a-InGaZnO4 obtained at a quenching rate of 270 K ps⁻¹, H atom (neighbours Ga at 1.62 Å (which has 3 O), Zn at 2.09 Å (3 O), In at 2.30 Å (5 O); nearest O at 2.63 and 2.71 Å) at an O vacancy holding one H (charge 0; as H on metal; the missing O was bonded to 2 In, 1 Ga and 1 Zn; nearest metals Ga at 1.8 Å, Zn at 2.0 Å, In at 2.3 Å, In at 3.6 Å and In at 3.7 Å); LAK on r2SCAN geometries (remark: not checked against measurements; a learned potential made the glass; this form is never the stable one in HSE06); ¹H Fermi contact hyperfine coupling: 3.6 MHz; weakest principal hyperfine coupling to the hydrogen-1 nucleus: 2.7 MHz; intermediate-magnitude principal value of the ¹H hyperfine tensor: 3.0 MHz; principal ¹H hyperfine coupling constant of greatest magnitude: 5.0 MHz